First-principles data

Li adatom defect on a suspended 1T-HfS2 monolayer
functional: HSE06 hybrid DFT
remark: such sites, shapes and spins missed their lab check
net spin moment (charge +1): 0.0 μB
distance from the Li atom to its nearest neighbour, S (charge +1): 2.42 Å
height of the Li atom above the sheet's outer atomic plane (charge +1): 1.26 Å
Bader charge of the Li atom (charge +1): 0.91 e

gas-phase dissociative ionization e⁻ + WCl4(OiPr)2 → WCl4(OiPr)⁺ + OiPr + 2 e⁻
functional: ωB97M-V//ωB97X-D3(BJ)
remark: not checked against measurements
thermochemical threshold energy at 0 K: 10.87 eV

bare (100) facet of NiO, etch step *OH + *OH → *O + H2O(g) (H2O forming from OH and a neighbouring OH; once the site has reacted with 2 HBr), 1.38 nm² surface cell
functional: ωB97M-V//r2SCAN+rVV10
remark: not checked against measurements; no Hubbard U; other bonds change too; the initial surface may have a lower form
reaction energy (to the separated products): 1.34 eV

the gas-phase protolysis TiBr4 + CH3C(O)OH → Ti(CH3C(O)O)Br3 + HBr
functional: transition-state theory with Eckart tunneling on PW6B95-D3(BJ)//ωB97X-D3(BJ)
remark: the same calculation in ωB97M-V missed its lab check on rates
log10 of the rate constant in cm³ molecule⁻¹ s⁻¹ (100 °C, high-pressure limit): -15.9
log10 of the rate constant in cm³ molecule⁻¹ s⁻¹ (200 °C, high-pressure limit): -15.5
log10 of the rate constant in cm³ molecule⁻¹ s⁻¹ (300 °C, high-pressure limit): -15.2
log10 of the rate constant in cm³ molecule⁻¹ s⁻¹ (400 °C, high-pressure limit): -15.0

low-cristobalite SiO2(101) (single-silanol coverage: 4.9 nm⁻²), band of the Si-O stretch of OH bonded to Si (mixed with the motion of the slab's own bonds; 2 modes per cell) at the reacting site after the step O-H* + SiH2I2 → O-SiH2I* + HI, cell area 1.6 nm²
functional: r2SCAN+rVV10
remark: such values missed their lab check in r2SCAN+rVV10; the product may have lower forms
harmonic wavenumber of the band's lowest mode: 942 cm-1
harmonic wavenumber of the band's highest mode: 962 cm-1
harmonic wavenumber (as seen by a field normal to the surface): 947 cm-1
harmonic wavenumber (as seen by a field parallel to the surface): 952 cm-1

clean InP(110) slab, O atom (in CH3O; bonded to C, and to In of the surface) of the adsorbed product of the step MeOH → OMe* + H* (MeOH dissociates at a bond to H), θ = 0.68 nm⁻²
functional: r2SCAN on r2SCAN+rVV10 geometries
remark: the product may have lower forms
Bader charge of O (ground state): -1.17 e
Bader charge of O (with the core hole, counting its charge): -0.70 e
adsorbate's gain of Bader electrons with the core hole (which overstates the charge transfer): 0.31

the aqueous equilibrium [Sn(H2O)5]²⁺ + NH3 ⇌ [Sn(NH3)(H2O)4]²⁺ + H2O
functional: ωB97M-V/SMD//B3LYP-D4 with no outer waters
remark: this method missed its lab check; the method's mean absolute error on like measurements is 9.3 log units
log10 of the binding constant at 25 °C: 5.8
standard Gibbs energy of reaction at 25 °C: -33.1 kJ/mol

a-Si3N4 carrying 4.3 F and 4.3 NH per square nanometre, C atom (bonded to 3 H and O) of intact adsorbed MeOH, θ = 0.86 nm⁻²
functional: PBEsol ΔSCF on r2SCAN+rVV10 geometries
remark: its lab check passed, but had no case like this; one small patch, and a learned potential made the glass; the surface is metastable, as it has a lower form
core-level C 1s binding energy (from the vacuum level of the adsorbate-free surface, calibrated to one measured line): 292.07 eV

non-crystalline Si2N2O, reaction Si-N + H2S → Si-SH + H-N of one molecule with one Si-N bond, attack at Si bearing 1 O and 3 N, one 1.73 Å bond chosen as representative, leaving N attached to 3 Si with its other bonds 108° and 111° from it
functional: r2SCAN+rVV10
remark: this method missed its lab check on reaction energies; a learned potential made the glass; the attacked bond doesn't fully break
reaction energy (from the free gas and the empty glass, negative if favourable): 3.46 eV

amorphous indium-gallium oxide (1:2 In:Ga), Ga atom (bonded to 4 O; 3.15 Å from the defect) at an O vacancy holding two H (charge +2; as one H on metal and a hydroxyl; the missing O was bonded to 3 Ga; nearest metals Ga at 1.8 Å, Ga at 2.3 Å, Ga at 2.7 Å, Ga at 3.0 Å and Ga at 3.0 Å)
functional: LAK on r2SCAN geometries
remark: such values missed their lab check; a learned potential made the glass
quadrupole coupling C_Q of ⁷¹Ga: -20.9 MHz

bare Mo(110), reaction RuCp2 → Ru(C5H5)* + C5H5* (dissociative adsorption), 1.12 nm² cell
functional: RPBE//r2SCAN+rVV10
remark: r2SCAN+rVV10 missed its lab check on barriers; a higher saddle may lie on the way; a lower path may exist; the saddle covers only a later part of the step
transition-state energy (relative to the separated reactants): -0.06 eV

reaction Co(CH3CH(CH3)NCHCNCH(CH3)CH3)* → Co* + CH3CH(CH3)NCHCNCH(CH3)CH3* on Co/Si-terminated CoSi(100) precovered with 12.8 Si per nm², surface cell area 1.56 nm²
functional: RPBE//rev-vdW-DF2
remark: the surface itself rearranges; the path may rise further; only an estimate, as no saddle converged
activation barrier from the adsorbed reactant: 1.47 eV

HfZrO4 [Pc], Y on Zr's site, net spin 1 μB at charge 0 and 0 μB at charge -1
functional: r2SCAN meta-GGA
remark: the same atoms are lower as another defect
mass-weighted displacement ΔQ between the charge states (0/-1): 2.30 amu^½ Å
largest displacement of an atom between the charge states (0/-1): 0.14 Å

gaseous VCp(OH), name: (cyclopentadienyl)(hydroxo)vanadium
functional: ωB97M-V//ωB97X-D3(BJ)
ground-state spin multiplicity: 4

zirconium nitride [Fm-3m], gallium diffusing by the vacancy mechanism, substitutional on the N site, paired with V_N
functional: optB86b-vdW on r2SCAN geometries
remark: not checked against measurements
solute-vacancy binding energy (positive if they attract): 0.19 eV

amorphous InGaZnO4 generated with a cooling rate of 3 K/ps, O atom (neighbours Ga at 1.77 Å (which has 3 O), Zn at 1.96 Å (4 O), In at 2.19 Å (5 O); 3.48 Å from the defect) at an O vacancy (charge +2; the missing O was bonded to 1 Ga and 2 Zn; nearest metals Zn at 2.2 Å, Ga at 2.7 Å, Zn at 2.8 Å, Zn at 3.0 Å and Ga at 3.5 Å)
functional: r2SCAN with a full core hole
remark: such values missed their lab check; a learned potential made the glass; includes a lasting rearrangement of the glass
shift of the onset of the O K-edge absorption (relative to the same atom without the defect): -0.23 eV
shift of the centroid of the O K-edge absorption (relative to the same atom without the defect): -0.04 eV

Si(100)(2×1) with 0.5 ML OH and 0.5 ML H paired on each dimer, with OH confined to one side of the row, intact adsorbed AlMeCl2, θ = 0.85 nm⁻²
functional: r2SCAN on r2SCAN+rVV10 geometries
remark: the surface is metastable, as it has a lower form
shift of the vacuum level by the adsorbate (relative to the adsorbate-free surface): 0.51 eV

bimolecular gas-phase exchange WHF5 + AlH3 → WH2F4 + AlH2F
functional: ωB97X-D3(BJ)
transition-state entropy at 298 K and 1 bar (relative to the separated reactants, singlet path, step 2 of 2): -173.8 J/(mol K)
zero-point contribution to the transition-state enthalpy (relative to the separated reactants, singlet path, step 2 of 2): 17.0 kJ/mol

hexagonal lanthana, N_O–Si_La center, charge +2, at a 4-fold site of O, C1 symmetry, local vibrational mode: the 4th highest of 5
functional: r2SCAN meta-GGA
remark: its lab check passed, but had no case like this
harmonic wavenumber: 770 cm-1
harmonic wavenumber (³⁰Si in place of ²⁸Si at the defect's Si): 761 cm-1
harmonic wavenumber (¹⁵N in place of ¹⁴N at the defect's N): 769 cm-1
harmonic wavenumber (¹⁸O in place of ¹⁶O at an O 1.66 Å from the defect's Si): 753 cm-1

clean Si(001)-(2×1) with a top layer of As, reaction In (adatom) + As (top layer) → In (top layer) + As (adatom) (an adatom's exchange into the top layer), 2.36 nm² surface cell
functional: RPBE//r2SCAN+rVV10
remark: not checked against measurements
reaction energy: 0.76 eV

Si(OSiH3)3-OSiH3 + NH4⁺/F⁻ (aqueous Si–O cleavage, SiO2 cluster model), reactants plus 3 explicit H2O, preformed etchant complex conc. 1 M, associative mechanism
functional: ωB97M-V/SMD//B3LYP-D4
remark: this method missed its lab check
electronic energy of the reactant complex relative to the separated reactants: -33.1 kJ/mol
electronic energy of the first transition state relative to the separated reactants (Si-F forms): -36.3 kJ/mol
electronic energy of the intermediate relative to the separated reactants (adduct): -56.5 kJ/mol
electronic energy of the second transition state relative to the separated reactants (Si-O breaks): -0.9 kJ/mol
electronic energy of the product complex relative to the separated reactants: -49.2 kJ/mol

3C-silicon carbide, Zn_Si center, 3C polytype, charge +1, spin 3/2, about Td symmetry, nucleus: Si with 4 C at 1.88 to 1.89 Å, 3.59 Å from the atom with the most spin, mean of 6 alike
functional: r2SCAN on HSE06 geometries
remark: the isotropic part lacks core polarization
isotropic ²⁹Si hyperfine coupling a: 0.78 MHz
axial ²⁹Si hyperfine coupling b (A∥ = a + 2b): -0.10 MHz

wurtzite AlN [P63mc], B on Al's site next to Zr on Al's site, charge -1, spin 1, about Cs symmetry, nucleus: Zr with 5 N at 2.13 to 2.60 Å, part of the defect and with the most spin
functional: PBEsol on HSE06 geometries
remark: not checked against measurements; sensitive to the k-mesh
quadrupole coupling eQVzz/h of ⁹¹Zr: 21.9 MHz

clean (100) surface of copper, Cl atom (bonded to Mo, and to 2 Cu of the surface) of intact adsorbed MoO2Cl2, θ = 0.99 nm⁻²
functional: RPBE ΔSCF on r2SCAN+rVV10 geometries
remark: its lab check passed, but had no case like this; at best metastable, as a reacted form is lower
core-level Cl 2p3/2 binding energy (from the Fermi level, calibrated to one measured line): 198.45 eV